Computed values

DFT-PBEsol predicts that BaNiSn(0 0 1) [P2_13, No. 198] (3.4 Å film) has a work function of 3.33 eV.
DFT (r2SCAN) predicts that the (110) surface of Hf2ZrC3 [I4/mmm] (6.9 Å film) has a work function of 3.78 eV.
SG4 gives SrAuP(1 0 0) [I4_1md, No. 109] (6.4 Å film) a work function of 3.36 eV.
hybrid DFT (HSE06) gives TaRu5Si4(1 1 0) [P4/mmm, No. 123] (4.1 Å film) a work function of 4.71 eV.
WC predicts that Bi_Te (next to 3 Ti) in a sheet of ZrTi3Te8 (1 in 24) (remark: doubtful) has a work function of 5.09 eV.
hybrid DFT (HSE06) gives RuIn3(1 0 0) [Pnma, No. 62] (3.6 Å film) a work function of 3.34 eV.
DFT-PBEsol predicts that Sc2HfCu(1 1 0) [P4/mmm, No. 123] (8.9 Å film) has a work function of 3.35 eV.
DFT-PBEsol predicts that Ag2Cu5(11-20) [R-3m, No. 166] (4.0 Å film) has a work function of 4.43 eV.